{"compound": "Ba2GeO2S2", "space_group": "P21/m", "method": "MACE-MPA-0+D3(BJ) (machine-learned potential)", "bulk modulus [GPa]": 43}